1. tetragonal InFe<sub>2</sub>Ti (P4/mmm), spins parallel: r2SCAN meta-GGA density of states within about 0.4 eV of the Fermi energy 0.689 states/eV per atom, spin polarisation in the vicinity of the Fermi level -32.87 %, largest on-site spin moment 2.619 Bohr magnetons